r2SCAN+SOC gives tetragonal Cu8SnSi (space group P4/m, No. 83) a ΔE_mix vs. I4/m Cu4Si and I4/m Cu4Sn of 5.563 meV per atom.